Computed values

Task: estimate the PBEsol result for a neutral missing magnesium atom in CsCl-type MgSc (32-atom cell, Mg-rich).
Answer: E<sub>form</sub> 1.8 eV

Q: What does r2SCAN give for neutral antisite arsenic on the gallium sublattice in rhombohedral As<sub>2</sub>BGa in R3m (28-atom cell, from the pure elements)?
A: The E<sub>form</sub> is 2.4 eV.

Q: What does PBEsol give for a neutral native mercury interstitial in orthorhombic HgMg<sub>2</sub> in Pnma (24-atom cell, Mg-rich)?
A: The E<sub>form</sub> is 2.2 eV.

Task: estimate the SevenNet-l3i5 (machine-learned potential) result for a neutral missing hafnium atom in rock salt HfN in Fm-3m (32-atom cell, N-rich).
Answer: E<sub>form</sub> -1.5 eV

Q: What does rSCAN give for a neutral missing oxygen atom (2-fold site) in tetragonal O<sub>3</sub>PbTi (under +0.5% of biaxial strain in the (001) plane, 30-atom cell, from the pure elements) (remark: doubtful: it includes the strain energy of another functional's geometry)?
A: The E<sub>form</sub> is 5.4 eV.

Task: estimate the PBE result for a neutral Si vacancy in SiC7 in P-42m (under -1% of biaxial strain in the (001) plane, 32-atom cell, C-rich).
Answer: E<sub>form</sub> 7.4 eV

Q: What does PBE give for neutral antisite carbon on the nitrogen sublattice (next to 5 Hf and 1 Ti) in tetragonal ordered Hf<sub>1.5</sub>Ti<sub>0.5</sub>CN in P4mm (32-atom cell, from the pure elements)?
A: The E<sub>form</sub> is 1.4 eV.

Task: estimate the PW91 result for a neutral missing cadmium atom in orthorhombic CdCsSe<sub>3</sub>Y in Cmcm (36-atom cell, from the pure elements) (remark: doubtful: it includes the strain energy of another functional's geometry).
Answer: E<sub>form</sub> 2.8 eV

Q: What does PBE give for a neutral missing selenium atom (next to 1 Cu and 3 Ir) in cubic CuFeIr<sub>4</sub>Se<sub>8</sub> in F-43m (28-atom cell, from the pure elements) (remark: not the ground state)?
A: The E<sub>form</sub> is 2.7 eV.

Task: estimate the PET-OMat-S (machine-learned potential) result for a neutral missing hafnium atom (4-fold site) in cubic Hf<sub>5</sub>N<sub>8</sub>Si in F-43m (28-atom cell, from the pure elements).
Answer: E<sub>form</sub> 11.5 eV

Task: estimate the PET-OMAD-S (machine-learned potential) result for neutral hydrogen in an interstitial position in sylvanite AgAuTe<sub>4</sub> (24-atom cell, from the pure elements).
Answer: E<sub>form</sub> 0.5 eV

Task: estimate the PBE result for a neutral In-on-Ga antisite (site 2 of 2) in In3GaN4 in P3m1 (48-atom cell, from the pure elements) (remark: doubtful: it includes the strain energy of another functional's geometry).
Answer: E<sub>form</sub> 0.9 eV